Simulation summary

TaNb₃CN₃ in P3m1, trigonal by DFT-PBEsol → bulk modulus 238 GPa
ordered In₀.₂₅Ga₀.₅Al₀.₂₅P in C2/m, monoclinic by DFT-HSE06 → density of states within about 0.2 eV of the Fermi level 0.232 states/eV per atom